Simulation summary

GGA-PBE predicts that ordered Sc0.125In0.875N [C2/m, monoclinic] (ε_[001] = -3%, uniaxial) has an E_strain of 9.684 meV per atom and a uniaxial tensile stress (negative in compression) of -8.015 GPa.